{"formula": "Ga7AlAs8 (gallium aluminum arsenide)", "sg": "No. 216", "case": "chromium interstitial, an ordered alloy", "xc": "r2SCAN", "remark": "a lower state may be missing", "number of unpaired electrons per defect of charge +1": 5, "μ_Cr in the PAW sphere at defect charge state q = +1 [μ_B]": 3.58}
{"formula": "OsSi (osmium silicide)", "sg": "No. 221", "case": "site-exchange disorder, long-range order parameter 0.75, where 1 is ordered and 0 random, begun with parallel moments", "xc": "PBEsol", "remark": "the lattice partly rebuilt itself on relaxing; relaxed without spin", "average magnitude of the atomic magnetic moments [μ_B]": 0.00, "maximum magnitude of the on-site magnetic moment [μ_B]": 0.00}
{"formula": "the aqueous cleavage of the Si-C bond of SiF3-CH2F (a cluster model of a low-k film, as made or after a plasma) by HF2⁻", "case": "3 further explicit waters, etchant at 1 mol/L, associative path", "xc": "ωB97M-V/C-PCM//B3LYP-D4", "remark": "this method missed its lab check; no saddle was found, so a constrained structure stands in for it", "ΔG_TS1 referenced to the separate reactants (Si–F bond making and H transfer, T = 25 °C) [kJ mol⁻¹]": 34.1}
{"formula": "gas-phase ligand exchange CrO2Cl2 + (CH3)2NNH2 → CrO2(CH3N(CH3)NH)Cl + HCl", "xc": "CCSD(T)//ωB97X-D3(BJ)", "remark": "the same calculation in ωB97M-V missed its lab check on activation energies; part of the path wasn't followed, so the barrier may be higher; its basis overbinds saddles with such heavy atoms, so the barrier is probably too low", "activation enthalpy ΔH‡ at 298 K for the singlet pathway from isolated reactants [kJ mol⁻¹]": 8.5}
{"formula": "monoclinic HfO2", "case": "defect pair of magnesium replacing hafnium and silicon replacing hafnium, in its lowest form at each charge", "xc": "r2SCAN", "remark": "not checked against measurements", "charge-state -2 relaxation volume, Fermi level pinned to the valence band edge [Å³]": 2.4, "Ω_rel for q = -2 with E_F at the conduction-band minimum [Å³]": 0.7, "change in formation energy per unit tensile biaxial strain in the (001) plane for charge state -2 with the Fermi level at the valence band maximum [meV/%]": 144, "strain derivative of the defect formation energy under uniaxial tension along [100], charge state -2, Fermi level at the VBM [meV/%]": -23}
{"formula": "M-phase (P21/c) ZrO2 (-111) film with 6 layers of metal ions and vacuum on both sides", "case": "bare, doped with 1 Ce for Zr per 44 Å² cell, dopants in the outermost cation layer", "xc": "one-shot HSE06 on r2SCAN+rVV10 orbitals and geometries", "remark": "not checked against measurements", "ΔE_sol per Ce, C1 CeO2 → m-ZrO2 [eV per Ce]": -0.209}
{"formula": "Ag", "sg": "Fm-3m", "case": "Os on Ag's site at the 1/2⟨110⟩ edge dislocation, Burgers vector 1/2⟨110⟩, line along ⟨112⟩, glide plane (111), one defect per 9.9 Å of line", "xc": "PBEsol", "nearest-neighbor distance of Os at the dislocation core [angstrom]": 2.76, "Löwdin charge on Os at the dislocation core [e]": -0.46, "distance r from the core center, most stable site [angstrom]": 6.4, "excess Voronoi volume of the lowest-energy site, evaluated in the undecorated dislocation core [%]": -2.1}
{"formula": "β-Si3N4(0001) with no adsorbed species", "case": "band of the Si-C stretch of CH3 bonded to two Si (one mode per cell) at the reacting site after the step SiMe3(NMe2) → SiMe3* + NMe2*, 1.5 nm² cell", "xc": "rev-vdW-DF2", "remark": "such values missed their lab check in r2SCAN+rVV10; the product may have lower forms; less sure, as it couples to atoms that were held", "harmonic wavenumber [cm^-1]": 610}
{"formula": "amorphous GaZnO_x (Ga/Zn = 1/1)", "case": "O atom (bonded to 2 Ga and 1 Zn; 3.36 Å from the defect) at an O vacancy (charge 0; the missing O was bonded to 4 Zn; nearest metals Zn at 1.8 Å, Zn at 1.8 Å, Zn at 1.9 Å, Zn at 3.0 Å and Ga at 3.3 Å)", "xc": "r2SCAN", "remark": "not checked against measurements; a learned potential made the glass; with the core hole its sign may differ", "ΔE_B(O 1s, initial state) with respect to the pristine-film O average [eV]": 0.20, "initial-state O 1s core-level binding energy shift relative to the same atom in the defect-free structure [eV]": 0.07}
{"formula": "exchange reaction SnH(CH3)3(g) + SiH4(g) → SnH2(CH3)2(g) + SiH3CH3(g)", "xc": "ωB97X-D3(BJ)", "d(Sn–H) of the new bond in the first product [angstrom]": 1.71, "Mayer's bond order for the new tin-hydrogen bond in the first-listed product": 0.94, "Sn Hirshfeld charge (first product) [e]": 0.43, "r_Si–C (new bond in product 2) [angstrom]": 1.87, "Mayer bond order between the newly bonded Si and C atoms in the second product": 1.10, "Hirshfeld charge on Si in the second product [e]": 0.31}
{"formula": "α-Al2O3", "case": "gold replacing aluminum, net spin 0 μB at charge +2 and 1 μB at charge +1", "xc": "r2SCAN", "remark": "such values missed their lab check", "reorganization energy in charge state +2, from the optimized geometry of charge state +1 [eV]": 1.12, "HR factor, q = +2, starting at the q = +1 geometry": 17, "ħω_eff, charge state q = +2, along the +2/+1 configuration coordinate [meV]": 57, "reorganization energy in charge state +1, from the optimized geometry of charge state +2 [eV]": 1.27, "HR factor, q = +1, starting at the q = +2 geometry": 20, "ħω_eff, charge state q = +1, along the +2/+1 configuration coordinate [meV]": 55}
{"formula": "near-interface N_O in an a-HfO2/a-InGaZn4O7 stack", "case": "0.5 Å into the amorphous InGaZn4O7 from interface 1", "xc": "r2SCAN", "remark": "one site in one model; shallow levels aren't counted; the defect moves or rebonds away from this site; a more oxidized form may be more stable; its depth differs with its charge", "energetically favored charge state with the Fermi level at the top of the valence band of amorphous InGaZn4O7 [e]": 5}
{"formula": "bond scission step Si(CH3)2(OC(CH3)(CHC(CH3)(O)))(ad) → Si(CH3)(OC(CH3)(CHC(CH3)(O)))(ad) + CH3(ad) at the (111) face of Pt", "xc": "optB88-vdW//rev-vdW-DF2", "remark": "not checked against measurements", "reaction energy for separately adsorbed reactants and products [eV]": -0.45}
{"formula": "Ir", "sg": "No. 225", "case": "decohesion at a (111) layer of interstitial carbon atoms, 3.91 C per nm² or 1 per 4 primitive cells of the plane, neutral cell, cut between atomic planes 2.22 Å apart", "xc": "r2SCAN+rVV10 on r2SCAN geometries", "remark": "not checked against measurements", "change in relaxed work of separation per C atom (bulk-to-surface segregation energy, negative if embrittling) [eV]": -2.22, "relative change in relaxed W_sep vs. the pure crystal [%]": -23.6, "relaxed work of separation W_sep (both surfaces combined) [J m-2]": 4.51}
{"formula": "Si0.5Ge0.5(100), with OH on each dimer's Si and H on its Ge, on alternate sides of the row", "case": "band of the Si-O stretch of OH bonded to Si (mixed with the motion of the slab's own bonds; bend of OH bonded to Si; 2 modes per cell) at the reacting site after the step O-H* + HfCl4 → O-HfCl3* + HCl, 1.2 nm² cell", "xc": "PBEsol", "remark": "not checked against measurements; one random arrangement of the alloy; the product may have lower forms; rough, from few k-points", "I_IR per cell (in-plane, x + y) [km/mol]": 90}
{"formula": "(001)-oriented polar orthorhombic ZrO2 (space group Pca2_1) between short-circuited tantalum-terminated TaN(111) electrodes", "case": "8 cation planes thick, rock-salt TaN strained to fit the film, abrupt single-domain model, polarization counted from cubic fluorite", "xc": "r2SCAN+rVV10", "remark": "this method missed its lab check; an electrode reconstructed; includes any change in the interface's bonding", "ΔΦ_B for electrons (P away from electrode − P toward electrode) [eV]": -0.76, "effective electrode screening length (λ_eff) [angstrom]": -0.053}
{"formula": "gas-phase dissociation Pt(CO)2(NCMe) → Pt(CO)(NCMe) + CO", "case": "NCMe: acetonitrile", "xc": "ωB97M-V//ωB97X-D3(BJ)", "remark": "not checked against measurements", "bond strength (BDE, 0 K) [eV]": 0.69}
{"formula": "amorphous InZnO_x (In/Zn = 1/5)", "case": "O atom (bonded to 4 Zn at 1.94 to 2.06 Å), defect-free, quenched sample 5", "xc": "r2SCAN", "remark": "such values missed their lab check; a learned potential made the glass", "C_Q(¹⁷O) [MHz]": -3.16, "electric-field-gradient (EFG) asymmetry η": 0.35}
{"formula": "reaction Co(iPr-amd)2* → Co(CH3CH(CH3)NC(CH2)NCH(CH3)CH3)(iPr-amd)* + H* on Si-terminated CoSi2(111) precovered with 2.0 N(CH3)2 per nm²", "case": "1.49 nm² cell, iPr-amd: N,N'-diisopropylacetamidinate", "xc": "r2SCAN+rVV10//rev-vdW-DF2", "remark": "the same calculation in rev-vdW-DF2 missed its lab check on clean surfaces' barriers; the clean surface was searched harder than the layer; may be bound too weakly, as this method favours another spin; it binds differently on the clean surface", "difference in gas-referenced transition-state energy between the covered and clean surfaces (covered − clean) [eV]": 1.95}
{"formula": "4H-SiC", "case": "defect pair of aluminum replacing silicon and beryllium replacing silicon, in its lowest form at each charge", "xc": "HSE06", "remark": "the spin is unsure; the pair may not be bound; its two charges lie on unlike sites or axes; not checked against measurements", "ε(-1/-2) − E_VBM at ΔV/V = -1.5% (hydrostatic) [eV]": 0.947, "ε(-1/-2) − E_VBM at ΔV/V = +1.5% (hydrostatic) [eV]": 0.929, "(-1/-2) charge transition level above the VBM at -2% biaxial strain in the (001) plane [eV]": 1.036, "(-1/-2) charge transition level above the VBM at +2% biaxial strain in the (001) plane [eV]": 0.714, "(-1/-2) charge transition level above the VBM at -1% strain under uniaxial stress along [100], most favorable defect orientation [eV]": 0.930, "(-1/-2) charge transition level above the VBM at +1% strain under uniaxial stress along [100], most favorable defect orientation [eV]": 0.886}
{"formula": "amorphous mixed oxide of indium, gallium and zinc in the atomic proportions 1:3:2", "case": "O atom (bonded to 2 Ga and 1 Zn; 3.09 Å from the defect) at an O vacancy (charge 0; the missing O was bonded to 2 Ga and 1 Zn; nearest metals Ga at 1.5 Å, Ga at 1.6 Å, Zn at 1.9 Å, Ga at 3.5 Å and Zn at 3.5 Å)", "xc": "r2SCAN", "remark": "not checked against measurements; a learned potential made the glass; with the core hole its sign may differ", "ΔE_B(O 1s, initial state) with respect to the pristine-film O average [eV]": -0.07, "initial-state O 1s core-level binding energy shift relative to the same atom in the defect-free structure [eV]": -0.04}
{"formula": "O vacancy near the interface of HfO2/SiO2 on Si(001) (model 2)", "case": "2.0 Å into the amorphous HfO2 from interface 3, the second interface of SiO2 with HfO2, at a site bonded to 3 Hf", "xc": "r2SCAN", "remark": "one site in one model; shallow levels aren't counted; the defect moves or rebonds away from this site; a lower structure may be missing", "charge state stable for all Fermi levels in the Si band gap [e]": 2}
{"formula": "wurtzite AlN", "sg": "P63mc", "case": "B on Al's site next to S on N's site, in its lowest form at each charge", "xc": "HSE06", "remark": "not checked against measurements", "ΔE^f (q = +1, E_F = E_v, hydrostatic, ΔV/V_0 = -1.5%) [meV]": 38, "ΔE^f (q = +1, E_F = E_v, hydrostatic, ΔV/V_0 = +1.5%) [meV]": -38, "formation energy at -2% (001) biaxial strain relative to the unstrained crystal, charge state +1, Fermi level at the valence band maximum [meV]": -76, "formation energy at +2% (001) biaxial strain relative to the unstrained crystal, charge state +1, Fermi level at the valence band maximum [meV]": 72, "strain-induced shift in formation energy for the lowest-energy defect orientation, uniaxial stress along [100], -1% strain, q = +1, E_F = E_VBM [meV]": -58, "strain-induced shift in formation energy for the lowest-energy defect orientation, uniaxial stress along [100], +1% strain, q = +1, E_F = E_VBM [meV]": -3}
{"formula": "Hf(CH3O)(CH3)* → Hf(CH3)* + CH3O* on the Si-terminated HfSi(210) surface (b < c < a)", "xc": "RPBE//rev-vdW-DF2", "activation barrier relative to the adsorbed reactant [eV]": 1.46}
{"formula": "MoC", "sg": "P-6m2", "case": "Bi migration by the vacancy mechanism, on Mo's site, paired with a vacancy of Mo, rich limits set by the pure elements or spontaneous vacancies, ignoring other compounds", "xc": "r2SCAN", "remark": "this method missed its lab check; diffusion in real samples may be far faster", "E_a for diffusion, equilibrium c_v, Mo-rich [eV]": 8.23, "E_a for diffusion, equilibrium c_v, C-rich [eV]": 7.80}
{"formula": "the aqueous reaction H2O + ZrF3(NH2) → NH3 + ZrF3(OH)", "case": "undissociated molecules at 1 mol/L in pure water, no explicit solvent", "xc": "ωB97M-V/SMD//B3LYP-D4", "remark": "checked against only a few measurements", "Gibbs free energy of reaction at 25 °C [kJ mol⁻¹]": -72.9, "electronic energy difference ΔE_el (products minus reactants) [kJ mol⁻¹]": -61.7}
{"formula": "β-Ga2O3", "sg": "C2/m", "case": "Fe on Ga's site next to Si on Ga's site, in its lowest form at each charge", "xc": "HSE06", "remark": "the pair may not be bound; its two charges lie on unlike sites or axes; not checked against measurements", "E(2+/+) - E_VBM [eV]": 0.40, "pressure coefficient of ε(+2/+1) − E_V [meV/GPa]": 16, "linear pressure coefficient of E_CBM − ε(+2/+1) [meV/GPa]": 31}
{"formula": "InSb (indium antimonide)", "case": "gold interstitial", "xc": "r2SCAN+rVV10 with HSE06 band edges + a hydrogenic model with r2SCAN's band mass", "remark": "an unsure finite-size correction; a lower state may be missing; spin-orbit coupling matters here, and is left out; less sure for a partly filled d or f shell; this method missed its lab check", "E(+/0) - E_VBM [eV]": 0.36, "E_CBM - E(+/0) [eV]": 0.00}
{"formula": "amorphous InZnO_x (In/Zn = 1/2)", "case": "In atom (with a share of the trapped electrons; neighbours O at 2.07, 2.12, 2.21 and 2.25 Å; nearest metal Zn at 2.87 Å; 2.32 Å from the defect) at an O vacancy holding one H (charge -1; as H on metal; the missing O was bonded to 3 In and 1 Zn; nearest metals In at 2.2 Å, In at 2.2 Å, Zn at 2.3 Å, In at 2.3 Å and In at 3.1 Å)", "xc": "r2SCAN", "remark": "a learned potential made the glass; it may ionize in a larger cell; metals trap two of the electrons, and in HSE06 such forms are almost never as stable as charge +1", "sphere-projected s population difference for the same atom (defective minus defect-free)": 0.06}
{"formula": "intermetallic Cu3Sn", "sg": "No. 59", "case": "brittle cleavage parallel to the (001) crystallographic plane, D0a structure, axes b < c < a, cut between atomic planes 1.51 Å apart, with Sn outermost on both sides", "xc": "r2SCAN", "decohesion stress at 0.15 Å opening without atomic relaxation [GPa]": 6.59, "decohesion stress at 0.3 Å opening without atomic relaxation [GPa]": 10.5, "decohesion stress at 0.45 Å opening without atomic relaxation [GPa]": 11.7, "decohesion stress at 0.51 Å opening without atomic relaxation [GPa]": 11.8, "decohesion stress at 0.6 Å opening without atomic relaxation [GPa]": 11.7, "decohesion stress at 0.8 Å opening without atomic relaxation [GPa]": 11.1}
{"formula": "fluorinated wurtzite ZnO(10-10) with 11.9 F per nm²", "case": "surface O atom (bonded to 3 Zn; 2.7 Å below the adsorbate-free surface's top heavy atom) beside reacted GaMe3 (split into C2H6Ga (on F and O) and CH3 (on Zn)), coverage 0.75 per nm²", "xc": "r2SCAN on r2SCAN+rVV10 geometries", "remark": "the surface is metastable, as it has a lower form; other products may be lower", "O Bader charge (ground state) [e]": -1.24, "atoms-in-molecules (AIM) charge on O with the core vacancy present and its charge counted [e]": -0.77}
{"formula": "amorphous GaZnO_x (Ga/Zn = 5/1)", "case": "Ga atom (bonded to 4 O; 3.93 Å from the defect) at interstitial H (charge -1; as H on metal; nearest metals Zn at 1.6 Å, Ga at 1.8 Å, Ga at 2.7 Å, Ga at 2.8 Å and Ga at 2.8 Å)", "xc": "r2SCAN", "remark": "such values missed their lab check; a learned potential made the glass; usually not the lowest form at this charge", "nuclear quadrupole coupling constant C_Q of ⁷¹Ga [MHz]": -22.8, "electric-field-gradient (EFG) asymmetry η": 0.80}